Compound & Case & Method & Remark & Energy of the heaped or upright form less the flat-lying form [eV] \\
\hline
cluster of 6 gold atoms on an octahedrally coordinated (1T) HfS$_2$ monolayer & unreacted with the surface & r2SCAN+rVV10 & this method missed its lab check; the flat form isn't level & -0.07 \\
Mo6 cluster adsorbed on clean ZrN(100) & unreacted with the surface & RPBE & the same calculation in r2SCAN+rVV10 missed its lab check; the program warned about an electronic state & -0.78 \\
Ir6 cluster adsorbed on clean GaN(10-10) & unreacted with the surface & r2SCAN+rVV10 & this method missed its lab check; a larger cell may hold a lower, longer shape; rests on an intact structure that is metastable against reacting with the surface; the flat form isn't level & 0.40 \\
Nb_6 cluster supported on a WSe$_2$ monolayer & unreacted with the surface & r2SCAN+rVV10 & this method missed its lab check & -2.35 \\
3-atom Pt cluster on the Co(0001) surface & unreacted with the surface & RPBE & the same calculation in r2SCAN+rVV10 missed its lab check & 1.64 \\
In_3 on clean α-Al$_2$O$_3$(0001) & unreacted with the surface & DFT (PBEsol) & the same calculation in r2SCAN+rVV10 missed its lab check; the heaped form may be barely stable, or a saddle; the flat form isn't level & 0.80 \\
a 4-atom Sb cluster on bare cubic TaN(100), distorted & unreacted with the surface & RPBE & the same calculation in r2SCAN+rVV10 missed its lab check; a soft, vacancy-free slab, unlike the real crystal & 1.01 \\
a 5-atom Co cluster on Mo(110) & unreacted with the surface & RPBE & the same calculation in r2SCAN+rVV10 missed its lab check; its magnetic state differs between methods & 0.61 \\
Rh6 cluster adsorbed on clean TaC(100) & unreacted with the surface & r2SCAN+rVV10 & this method missed its lab check; a larger cell may hold a lower, longer shape & 0.29 \\
Ag_4 on bare Ge(100)-p(2×2) featuring buckled surface dimers, no passivation & unreacted with the surface & DFT (PBEsol) & the same calculation in r2SCAN+rVV10 missed its lab check; may include a change of the surface itself; an atom lies within the surface & 0.57 \\
3-atom Mo nanocluster on a bare rutile TiO$_2$(110) support & unreacted with the surface & DFT (PBEsol) & the same calculation in r2SCAN+rVV10 missed its lab check; depends on the slab's thickness & -0.01 \\
cluster of 6 Ru atoms on adsorbate-free tetragonal W$_2$N(001) isostructural with β-Mo$_2$N & unreacted with the surface & r2SCAN+rVV10 & this method missed its lab check; a larger cell may hold a lower, longer shape; rests on an intact structure that is metastable against reacting with the surface; the slab's magnetism may be an artefact; the surface is metastable, as it has a lower form; the flat form isn't level & 0.12 \\